Simulation summary

| Crystal | System | Theory | Remark | Electronic energy ΔE of the prereaction complex referenced to the free reactants [kJ mol⁻¹] | Electronic energy of formation of the first intermediate (adduct) from the isolated reactants [kJ mol⁻¹] | Electronic energy change from the isolated reactants to transition state 2 (hydrogen transfer) [kJ mol⁻¹] | Electronic energy ΔE of intermediate 2 (adduct) referenced to the free reactants [kJ mol⁻¹] | Electronic energy ΔE of the third TS (transfer of H) measured from the isolated reactants [kJ mol⁻¹] | Electronic energy of INT3 (adduct) relative to the separated reactants [kJ mol⁻¹] |
|---|---|---|---|---|---|---|---|---|---|
| the aqueous cleavage of the Si-N bond of SiF3-N(SiH3)2 (a cluster model of silicon nitride) by H2SO4 | 3 further explicit waters, etchant at 1 mol/L, its parts already together, associative path | ωB97M-V/SMD//B3LYP-D4 | this method missed its lab check | -26.6 | -39.1 | -6.0 | -26.2 | -24.4 | -52.7 |